Formula; Symmetry; Case; Functional; Remark; Result
Hf8Ti2FeSb5; I422; -; r2SCAN meta-GGA; -; "equilibrium crystal shape (ECS) elongation 1.02; flatness of the minimum-surface-energy crystal shape 1; relative area of the most exposed facet family in the Wulff construction 22 %; mean surface energy of the equilibrium morphology 1.56 J/m²; energy of formation of a 5 nm nanocrystal -0.300 eV per atom; particle sphericity from the Wulff construction 0.97"
Zr2TcAl; Fm-3m; -; r2SCAN meta-GGA; -; magnetic moment 0.00 μ_B/atom
PbGaO(BO3); Pnma; -; DD-r²SCANH with spin-orbit coupling; -; minimum direct energy gap less the fundamental gap with the dielectric-dependent hybrid DD-r²SCANH 0.07 eV
PbCu2MgSe4; I-4; -; HSE06 hybrid DFT; -; calculated energy band gap 0.00 eV
HfTaRe(001); P4/nmm; slab: large; RPBE; -; O adsorption energy (RPBE) -2.271 eV
Sm3Cu3Sb4; I-43d; C_i defect; the study of a defect (r²SCAN, against HSE06's band edges); -; "E_f(defect) at E_F = (E_V + E_C)/2 for the most favorable chemical potentials 3.78 eV; formation energy of the interstitial with the Fermi level at midgap, referenced to the pure element 3.78 eV"
Tm3Pd8Sb4; Fm-3m; -; DFT (PBEsol); 4f levels left out; calculated energy band gap 0.00 eV
MgZnGa; C2/m; -; r2SCAN meta-GGA; -; V/N 17.5 Å³ per atom
NiSc7W12O48; P1; -; r2SCAN meta-GGA; -; enthalpy of formation -2.67 eV per atom
CsCl-type MgPd; Pm-3m; -; r2SCAN meta-GGA; -; magnetic moment 0.00 μ_B/atom
KLaS4; P4/nbm; -; derived from HSE06, and from the study of doping limits (r²SCAN+rVV10, against HSE06's band edges); -; separation of the n-type and p-type Fermi-level pinning energies 1.56 eV
Pd4Zn; R-3m; -; r2SCAN meta-GGA; -; "mass per unit volume 11.12 g/cm^3; ΔE vs. competing phases 77 meV per atom; atomization energy per atom 3.78 eV per atom; D(E_F) 0.74 per eV per atom"